1. TeSe3 [P4/mmm], +0.8% uniaxial strain along [001]: PET-OMAD-S (machine-learned potential) (remark: without LO-TO splitting) highest optical phonon frequency at Γ 146 cm^-1
2. monoclinic TaSbS5 [P2/m]: MACE-MPA-0 (machine-learned potential) average volume per atom 24.9 Å³ per atom
3. rhombohedral YAl3O6 [R3]: DFT (LDA) Hill shear modulus 113.0 GPa, polycrystalline Young's modulus (Hill) 287.3 GPa, elastic modulus C11 405.4 GPa, elastic modulus C12 169.7 GPa, elastic modulus C13 107.3 GPa
4. orthorhombic W3MoGeSi7 [Imm2], biaxially strained by +2.4% in the (001) plane: DFT-PBEsol largest W–ligand distance in the first coordination shell 2.693 Å, strain along the (001) plane normal -0.794 %
5. monoclinic NbW3S4Se4 [Pm], under uniaxial strain of -1.5% in the [010] direction: GFN1-xTB (tight binding) average volume per atom 17.4 Å³ per atom
6. Nb2CN [R-3m]: SevenNet-0 (machine-learned potential) total-energy difference E − E(ordered P4/mmm) -7.257 meV atom⁻¹
7. orthorhombic CuAgCr2Ti2S8 [Imm2]: r2SCAN+rVV10 maximum site-projected spin moment 2.997 μ_B
8. GeSSe, 2D sheet, under an in-plane biaxial strain of -0.8%: DFT-r2SCAN (remark: doubtful) VBM depth below vacuum 5.87 eV